With r2SCAN, we obtain for an In atom (bonded to 6 O; 3.85 Å from the defect) at an O vacancy holding two H (charge +2; as one H on metal and a hydroxyl; the missing O was bonded to 2 In and 1 Ga; nearest metals Ga at 1.8 Å, In at 2.3 Å, In at 2.4 Å, Ga at 3.2 Å and In at 3.4 Å) in a-InGaZnO₄ at a low density of 5.24 g/cm³ (remark: not checked against measurements; a learned potential made the glass; without the cell's charged background, about 0.2 eV higher per unit of positive charge; with the core hole its sign may differ) an initial-state In 1s core-level shift (CLS) from the mean In binding energy in the defect-free film of 0.10 eV and an initial-state chemical shift of the In 1s XPS binding energy from the same atom's defect-free value of 0.10 eV. Calculations on an In atom (bonded to 6 O; 2.96 Å from the defect) at interstitial H (charge -1; as H on metal; nearest metals In at 1.7 Å, Ga at 2.3 Å, In at 3.0 Å, Ga at 3.2 Å and Ga at 3.2 Å) in amorphous In-Ga-O with In:Ga = 3:1 with r2SCAN (remark: not checked against measurements; a learned potential made the glass; the structure isn't a minimum in HSE06; usually not the lowest form at this charge; includes a lasting rearrangement of the glass; without the cell's charged background, about 0.2 eV higher per unit of positive charge; with the core hole its sign may differ) yield an initial-state In 1s core-level shift (CLS) from the mean In binding energy in the defect-free film of 0.38 eV and an initial-state chemical shift of the In 1s XPS binding energy from the same atom's defect-free value of 0.18 eV. Calculations on an In atom (bonded to 5 O; 2.91 Å from the defect) at interstitial H (charge +1; as a hydroxyl; nearest metals Zn at 2.2 Å, In at 2.5 Å, In at 2.6 Å, In at 2.7 Å and In at 2.9 Å) in amorphous In-Ga-Zn oxide (In:Ga:Zn = 10:1:1) with r2SCAN (remark: not checked against measurements; a learned potential made the glass; without the cell's charged background, about 0.2 eV higher per unit of positive charge; with the core hole its sign may differ) yield an initial-state In 1s core-level shift (CLS) from the mean In binding energy in the defect-free film of -0.31 eV and an initial-state chemical shift of the In 1s XPS binding energy from the same atom's defect-free value of 0.19 eV. Calculations on an In atom (bonded to 6 O; 2.52 Å from the defect) at an O vacancy holding one H (charge -1; as H on metal; the missing O was bonded to 2 In and 2 Ga; nearest metals In at 1.5 Å, Zn at 1.7 Å, In at 2.3 Å, Ga at 2.8 Å and Ga at 3.7 Å) in a-In–Ga–Zn–O with cation ratio In:Ga:Zn = 4:2:3 with r2SCAN (remark: not checked against measurements; a learned potential made the glass; metals trap two of the electrons, and in HSE06 such forms are almost never as stable as charge +1; without the cell's charged background, about 0.2 eV higher per unit of positive charge; with the core hole its sign may differ) yield an initial-state In 1s core-level shift (CLS) from the mean In binding energy in the defect-free film of -0.05 eV and an initial-state chemical shift of the In 1s XPS binding energy from the same atom's defect-free value of 0.10 eV. With r2SCAN, we obtain for an In atom (bonded to 5 O and 1 H; to 6 O without the defect; 2.10 Å from the defect) at an O vacancy holding one H (charge +1; as H on metal; the missing O was bonded to 2 In, 1 Ga and 1 Zn; nearest metals Zn at 1.8 Å, In at 2.0 Å, In at 2.1 Å, Ga at 2.8 Å and Ga at 3.5 Å) in a-In–Ga–Zn–O with cation ratio In:Ga:Zn = 3:1:2 (remark: not checked against measurements; a learned potential made the glass; without the cell's charged background, about 0.2 eV higher per unit of positive charge; with the core hole its sign may differ) an initial-state In 1s core-level shift (CLS) from the mean In binding energy in the defect-free film of 0.09 eV and an initial-state chemical shift of the In 1s XPS binding energy from the same atom's defect-free value of 0.22 eV. With r2SCAN, we obtain for an In atom (bonded to 5 O; to 6 O without the defect; 3.64 Å from the defect) at an O vacancy holding one H (charge -1; as H on metal; the missing O was bonded to 3 In; nearest metals In at 1.8 Å, In at 2.0 Å, In at 2.5 Å, Zn at 2.6 Å and In at 3.6 Å) in a-In–Ga–Zn–O with cation ratio In:Ga:Zn = 3:1:1 (remark: not checked against measurements; a learned potential made the glass; metals trap two of the electrons, and in HSE06 such forms are almost never as stable as charge +1; without the cell's charged background, about 0.2 eV higher per unit of positive charge; with the core hole its sign may differ) an initial-state In 1s core-level shift (CLS) from the mean In binding energy in the defect-free film of 0.21 eV and an initial-state chemical shift of the In 1s XPS binding energy from the same atom's defect-free value of 0.04 eV. With r2SCAN, we obtain for an In atom (bonded to 5 O; 2.90 Å from the defect) at an O vacancy holding two H (charge +2; as one H on metal and a hydroxyl; the missing O was bonded to 4 In; nearest metals In at 2.1 Å, In at 2.2 Å, In at 2.3 Å, In at 2.7 Å and In at 3.6 Å) in a-In–Ga–Zn–O with cation ratio In:Ga:Zn = 4:1:1 (remark: not checked against measurements; a learned potential made the glass; includes a lasting rearrangement of the glass; without the cell's charged background, about 0.2 eV higher per unit of positive charge; with the core hole its sign may differ) an initial-state In 1s core-level shift (CLS) from the mean In binding energy in the defect-free film of 0.12 eV and an initial-state chemical shift of the In 1s XPS binding energy from the same atom's defect-free value of -0.02 eV.